{"compound": "PtZnGe", "space_group": "Pnma", "method": "r²SCAN", "blueshift of the highest-frequency Raman-active mode under 1% linear compression [cm-1]": 13.8}